Calculated properties

When the reaction [C2H3O2]* + Ta(NMe2)5 → NMe2* + [C2H3O2]Ta(NMe2)4 (Ta(NMe2)5 = pentakis(dimethylamido)tantalum) at a full inhibitor layer of acetic acid (bound by AcOH + OH* → C2H3O2* + H2O; 0.7 per nm²) on methylated a-SiO2 slab modeling SiOCH, bearing 2.8 Si-CH3 groups and 1.4 OH groups per nm² (1.45 nm² cell) is calculated with rev-vdW-DF2//r²SCAN+rVV10 (remark: not checked against measurements; one patch of a glass that a learned potential made; the slab may have a lower form), the transition-state energy (relative to the separated reactants) is 1.56 eV, the activation barrier (from the adsorbed state) is 2.13 eV, the reaction energy (from the separated reactants to the adsorbed products) is -1.56 eV and the reaction energy (from the separated reactants to the separated products) is -0.79 eV.